1. monoclinic HfO₂ (space group P2₁/c), carbon replacing oxygen (C_{O}), charge-state-specific ground-state geometry: HSE (remark: the supercell may bias an open shell's anisotropy; not checked against measurements) slope of the formation energy with tensile biaxial strain in the (001) plane (charge +3, Fermi level at the valence band top) -35 meV/%, slope of the formation energy with tensile strain under uniaxial stress along [100] (charge +3, Fermi level at the valence band top) 55 meV/%